First-principles data

the surface reaction Al(CH₃)₂ClF* → Al(CH₃)₂F* + Cl* on the Al-terminated γ-TiAl(110) surface was studied in harmonic transition-state theory on r2SCAN+rVV10//rev-vdW-DF2 (remark: the same calculation in rev-vdW-DF2 missed its lab check on barriers; the slab's lower magnetic state isn't used), where its decadic logarithm of the forward rate coefficient in s⁻¹ at 200 °C equals 6.9, its decadic logarithm of the forward rate coefficient in s⁻¹ at 300 °C equals 7.8, its decadic logarithm of the forward rate coefficient in s⁻¹ at 400 °C equals 8.5 and its common logarithm of the rate constant of the back reaction in s⁻¹ per site, at 300 °C and unit coverages equals 9.6.
the reaction Mo(CH2CHCH2)Cp(CO)2* + H* → Mo(CH2CHCH2)(CO)2* + CpH* on Mo(110) was studied in harmonic transition-state theory on RPBE//rev-vdW-DF2 (remark: only an estimate, as no saddle converged), where its log10 of the forward rate constant in s⁻¹ at 200 °C, per site at unit coverages equals -16.6, its log10 of the forward rate constant in s⁻¹ at 300 °C, per site at unit coverages equals -11.2, its log10 of the forward rate constant in s⁻¹ at 400 °C, per site at unit coverages equals -7.4 and its common logarithm of the rate constant of the back reaction in s⁻¹ per site, at 300 °C and unit coverages equals -9.0.
Within harmonic transition-state theory on r2SCAN+rVV10//rev-vdW-DF2, loss of one H atom from adsorbed CH₃CH(CH₃)CH₃ to the surface, forming CH₃CH(CH₂)CH₃* and H*, on Al-terminated RuAl(100) (remark: the same calculation in rev-vdW-DF2 missed its lab check on barriers) is found to have a decadic logarithm of the forward rate coefficient in s⁻¹ at 200 °C of -2.6, a decadic logarithm of the forward rate coefficient in s⁻¹ at 300 °C of -0.1, a decadic logarithm of the forward rate coefficient in s⁻¹ at 400 °C of 1.6, a common logarithm of the rate constant of the back reaction in s⁻¹ per site, at 300 °C and unit coverages of 2.6 and a log10 of the reactive sticking coefficient at 300 °C of -12.1.
the reaction Cu(hfac)(vtms)* + H* → Cu(vtms)* + Hhfac* on Al-terminated θ-CuAl2(001) (Hhfac: hexafluoroacetylacetone (enol), hfac: hexafluoroacetylacetonate, vtms: vinyltrimethylsilane, SiC5H12) was studied in harmonic transition-state theory on rev-vdW-DF2 (remark: this method missed its lab check on barriers; only an estimate, as no saddle converged), where its log10 of the forward rate constant in s⁻¹ at 200 °C, per site at unit coverages equals 4.8, its log10 of the forward rate constant in s⁻¹ at 300 °C, per site at unit coverages equals 6.2, its log10 of the forward rate constant in s⁻¹ at 400 °C, per site at unit coverages equals 7.2 and its common logarithm of the rate constant of the back reaction in s⁻¹ per site, at 300 °C and unit coverages equals 3.4.
Within harmonic transition-state theory on RPBE//rev-vdW-DF2, CH₄(ads) → CH₃(ads) + H(ads) on Ir(111) at a CH precoverage of 7.8 nm⁻² (cell cross-section 1.03 nm^2) is found to have a decadic logarithm of the forward rate coefficient in s⁻¹ at 200 °C of -6.0, a decadic logarithm of the forward rate coefficient in s⁻¹ at 300 °C of -3.3, a decadic logarithm of the forward rate coefficient in s⁻¹ at 400 °C of -1.3, a common logarithm of the rate constant of the back reaction in s⁻¹ per site, at 300 °C and unit coverages of 7.1 and a log10 of the reactive sticking probability at 300 °C, assuming no blocking by the layer of -16.5.
the reaction AlH(Cp)* → AlH* + (Cp)* on Al-terminated Al3Ta(110) was studied in harmonic transition-state theory on optB88-vdW//rev-vdW-DF2 (remark: the same calculation in rev-vdW-DF2 missed its lab check on barriers; the saddle has no imaginary mode on a rigid slab), where its decadic logarithm of the forward rate coefficient in s⁻¹ at 200 °C equals 5.4, its decadic logarithm of the forward rate coefficient in s⁻¹ at 300 °C equals 6.7, its decadic logarithm of the forward rate coefficient in s⁻¹ at 400 °C equals 7.7 and its common logarithm of the rate constant of the back reaction in s⁻¹ per site, at 300 °C and unit coverages equals 10.8.
Within harmonic transition-state theory on optB88-vdW//rev-vdW-DF2, the reaction Rh(acac)(cod)* → Rh(acac)* + cod* on Rh(111) precovered with 10.2 Si per nm² (1.57 nm² cell, acac: acetylacetonate, cod: 1,5-cyclooctadiene) (remark: the same calculation in rev-vdW-DF2 missed its lab check on clean surfaces' barriers; a bond is so stretched that an adsorbate may be little more than its pieces; an adsorbed state may be short-lived; the barrier may be far too high, as the path may not begin at the reactant's lowest pose; the surface itself rearranges; only an estimate, as no saddle converged; may be too fast, as any rise to the separated fragments isn't counted) is found to have a decadic logarithm of the forward rate coefficient in s⁻¹ at 200 °C of -3.5, a decadic logarithm of the forward rate coefficient in s⁻¹ at 300 °C of -0.5 and a decadic logarithm of the forward rate coefficient in s⁻¹ at 400 °C of 1.7.
splitting of Ru(C₂H₅)(CO)₂* into co-products Ru(C₂H₅)(CO)* and CO* on the (0001) face of ruthenium was studied in harmonic transition-state theory on rev-vdW-DF2 (remark: this method missed its lab check on barriers), where its decadic logarithm of the forward rate coefficient in s⁻¹ at 200 °C equals 10.8, its decadic logarithm of the forward rate coefficient in s⁻¹ at 300 °C equals 11.1, its decadic logarithm of the forward rate coefficient in s⁻¹ at 400 °C equals 11.3 and its common logarithm of the rate constant of the back reaction in s⁻¹ per site, at 300 °C and unit coverages equals 10.0.